| formula | system | theory | remark | log10 relative uptake rate (bare Si vs. Si₃N₄, 400 °C, lower limit) | log10 relative uptake rate (bare Si vs. Si₃N₄, 500 °C, lower limit) | log10 relative uptake rate (bare Si vs. Si₃N₄, 600 °C, lower limit) | upper limit of log10 selectivity (ratio of uptake rates) for bare Si over Si₃N₄ at 400 °C | upper limit of log10 selectivity (ratio of uptake rates) for bare Si over Si₃N₄ at 500 °C | upper limit of log10 selectivity (ratio of uptake rates) for bare Si over Si₃N₄ at 600 °C |
|---|---|---|---|---|---|---|---|---|---|
| bare Si(100), with buckled dimers (p(2×2)) versus amorphous Si3N4 with 4.3 NH2 and 4.3 NH per nm² | initial uptake of (tert-butyl)phosphine with no inhibitor, precursor supplied at 10 Pa | transition-state theory on r2SCAN+rVV10 (no better than guessing on published processes) | this method missed its lab check on sticking probabilities; first steps on ideal surfaces, not a film's selectivity; one patch of a glass that a learned potential made; the limits are for a further step that takes 1 s or no time; the slab has a lower form; this approach missed its lab check on selectivity; uptake on bare Si may be too low | 14.7 | 11.4 | 9.4 | 18.5 | 17.1 | 15.7 |